Calculated properties

GaZn₂PN₄ (I4̄, #82), (100) surface plane, 6.7 Å film; HSE06 (remark: doubtful: the cell's symmetry or starting geometry may have kept it from a lower structure); valence band maximum below the vacuum level: 6.67 eV
ordered Mg₀.₅Cd₀.₂₅Hg₀.₂₅Se (P3m1, #156), (112̄0) surface plane, 4.3 Å film; HSE06; valence band maximum below the vacuum level: 6.50 eV
melilite-type Pr₂Be₂GeO₇, (100) surface plane, 3.8 Å film; r2SCAN (remark: not the ground state); valence band maximum below the vacuum level: 3.90 eV
SnZnAsSb (Cc, #9), (010) surface plane, 12.9 Å film; LDA; valence band maximum below the vacuum level: 4.80 eV
ordered In₀.₄Al₀.₆P (R3m, #160), (112̄0) surface plane, 6.0 Å film; r2SCAN; valence band maximum below the vacuum level: 5.73 eV
GaCdNO (Pca2₁, #29), (110) surface plane, 8.9 Å film; LAK; valence band maximum below the vacuum level: 5.55 eV
Ba₂SeH₂ (P3̄m1, #164), (101̄1) surface plane, 17.3 Å film; HISS; valence band maximum below the vacuum level: 3.59 eV
BiYO₂I₂, Se-for-I substitution (next to 1 Bi, 4 I, 4 O and 4 Y) in a sheet, 1 in 8; HISS (remark: doubtful); valence band maximum below the vacuum level: 7.15 eV